* gaseous GaBr3(NCMe)⁻, doublet, in loosely held pieces, anion of: (acetonitrile)tribromogallium: ωB97X-D3(BJ) shortest gallium–bromine distance 2.402 Å, distance between the gallium and nitrogen atoms 6.615 Å